First-principles data

We ran DFT (r2SCAN) on a (101)-oriented tetragonal AlSb surface [P42/mnm, No. 136] (11.3-Å-thick slab) and found that its surface energy per unit area is 0.6 J/m^2.